Formula & Space group & Case & Functional & Remark & Result \\
\hline
Sr2SnO4 & P42/ncm & Ru substituting for Sn, 1 in 4 & DFT (r2SCAN) & doubtful & largest local magnetic moment (spin contribution) 1.250 Bohr magnetons \\
orthorhombic Na$_{5}$RbAs$_{2}$ & Immm, #71 & neutral vacant arsenic site, 32 atoms/cell & Hartree-Fock & - & largest local magnetic moment (spin contribution) 0.027 Bohr magnetons \\
InMnI3 & C2/m & (110) surface, 8.5 Å film & hybrid DFT (HSE06) & not the ground state & largest local magnetic moment (spin contribution) 4.489 Bohr magnetons \\
monoclinic Cu$_{3}$O$_{2}$F$_{2}$ & P2$_{1}$/c, #14 & (010) face, thickness t = 12.0 Å & r²SCAN+D3(BJ)-ATM & - & largest local magnetic moment (spin contribution) 0.700 Bohr magnetons \\
orthorhombic GaFeCaO$_{4}$ & Cmcm, #63 & - & DFT (PBEsol) & - & largest local magnetic moment (spin contribution) 3.637 Bohr magnetons \\
orthorhombic CoTeMoO$_{6}$ & P2$_{1}$2$_{1}$2, #18 & atomically thin sheet, 1L & PBEsol+SOC & not the ground state & largest local magnetic moment (spin contribution) 2.585 Bohr magnetons; maximum on-site orbital magnetic moment (absolute value) 0.154 Bohr magnetons \\
rhombohedral CaI$_{2}$ & R$\bar{3}$m, #166 & sulfur at the iodine position, 1 out of 24 & BEEF-vdW & doubtful: differences from other cells or methods may come from unequal k-meshes, smearings or other settings & largest local magnetic moment (spin contribution) 0.438 Bohr magnetons \\
Cr2ZnC & P63/mmc & - & BLYP & doubtful & largest local magnetic moment (spin contribution) 0.002 Bohr magnetons \\
rhombohedral VZr$_{3}$S$_{8}$ & R$\bar{3}$m, #166 & atomically thin sheet, N = 2 layers & HSEsol & - & largest local magnetic moment (spin contribution) 1.046 Bohr magnetons \\
rhombohedral GeSi$_{5}$ & R3, #146 & neutral vacant germanium site (site 2 of 2), 48 atoms/cell & DFT (LDA) & - & largest local magnetic moment (spin contribution) 0.000 Bohr magnetons \\
HCoO2 & R-3m & (11-20) surface, 11.4 Å film & HISS & - & largest local magnetic moment (spin contribution) 3.002 Bohr magnetons \\
cubic NiCo$_{3}$ & Pm$\bar{3}$m, #221 & (111) face, thickness t = 6.0 Å & rev-vdW-DF2 & - & largest local magnetic moment (spin contribution) 1.691 Bohr magnetons \\
monoclinic FeSbSe & P2$_{1}$/c, #14 & (001) face, thickness t = 11.3 Å & DFT (PBEsol) & - & largest local magnetic moment (spin contribution) 1.450 Bohr magnetons \\
monoclinic Cu$_{2}$Ge$_{3}$O$_{8}$ & C2/m, #12 & - & r²SCAN+D3(BJ) & not the ground state & largest local magnetic moment (spin contribution) 0.706 Bohr magnetons \\
rhombohedral RhKF$_{6}$ & R$\bar{3}$, #148 & (11$\bar{2}$0) face, thickness t = 7.5 Å & DFT (r2SCAN) & - & largest local magnetic moment (spin contribution) 1.113 Bohr magnetons \\
cubic Fe & Fm$\bar{3}$m, #225 & (111) face, thickness t = 7.9 Å & hybrid DFT (HSE06) & doubtful & largest local magnetic moment (spin contribution) 3.069 Bohr magnetons \\
RbCuMnS2 & I-4m2 & - & HLE17 & - & largest local magnetic moment (spin contribution) 4.423 Bohr magnetons \\
rhombohedral MnHgF$_{6}$ & R$\bar{3}$, #148 & - & TM & - & largest local magnetic moment (spin contribution) 2.686 Bohr magnetons \\
cubic CdNi$_{4}$Yb & F$\bar{4}$3m, #216 & copper at the nickel position, 1 out of 16 & DFT (PBEsol) & - & largest local magnetic moment (spin contribution) 0.199 Bohr magnetons \\
CsRb4I5 & Immm & Te substituting for I (site 1 of 3), 1 in 15 & DFT (r2SCAN) & doubtful: two programs disagree under PBEsol & largest local magnetic moment (spin contribution) 0.797 Bohr magnetons \\
VSnSe4 & P2/m & - & HSE06+D3(BJ) & - & largest local magnetic moment (spin contribution) 1.393 Bohr magnetons \\
orthorhombic AlMnYS$_{4}$ & Imma, #74 & - & DFT (r2SCAN) & not the ground state & largest local magnetic moment (spin contribution) 4.504 Bohr magnetons \\
Magnéli phase Ti$_{4}$O$_{7}$ & - & - & HISS & - & largest local magnetic moment (spin contribution) 0.711 Bohr magnetons \\
trigonal CeLi$_{3}$Sb$_{2}$ & P$\bar{3}$m1, #164 & - & DFT (r2SCAN) & - & largest local magnetic moment (spin contribution) 1.041 Bohr magnetons \\